First-principles data

AsSbSTe2 (space group R3m, no. 160), external pressure of 2 GPa; HSE06@PBE (remark: doubtful: the step to a band edge, which was taken from another method's bands, may not hold here); calculated smallest direct gap 0.251 eV
ordered CdS0.5Se0.5 (space group P-4m2, no. 115); DFT-PBE; frequency of the lowest Γ-point optical mode (negative values denote imaginary frequencies) 46.04 cm-1